According to HISS, H at an interstitial site in amorphous In-Sn oxide (In:Sn = 5:1 at. ratio) (155-atom supercell, sample 4, EF at the CBM, referenced to ½H2) (remark: a learned potential made the glass; not checked against measurements; includes a lasting rearrangement of the glass) has a lowest formation energy over all sites for a hydroxyl next to two trapped electrons at charge -1 of -0.51 eV.
According to HISS, interstitial H in amorphous In-Ga-Zn oxide (In:Ga:Zn = 2:1:2) (161-atom sample no. 5, Fermi level at the conduction band minimum, against ½H2) (remark: a learned potential made the glass; not checked against measurements) has a formation energy of the energetically most favourable site, charge +1 of -1.09 eV.
According to HISS, H at an interstitial site in amorphous In-Ge oxide (In:Ge = 5:1 at. ratio) (155-atom supercell, sample 6, EF at the CBM, referenced to ½H2) (remark: a learned potential made the glass; not checked against measurements) has a formation energy of the energetically most favourable site, charge +1 of -1.09 eV and an energy of formation at the most favourable site (charge -1, only the hydride included at -1) of 0.66 eV.
According to hybrid DFT (HSE06), a-In-Sn-Zn-O (In:Sn:Zn = 1:1:1) containing an H_i defect (150-atom supercell, sample 5, EF at the CBM, referenced to ½H2) (remark: a learned potential made the glass; not checked against measurements; includes a lasting rearrangement of the glass) has a lowest formation energy over all sites for a hydroxyl next to two trapped electrons at charge -1 of -0.19 eV.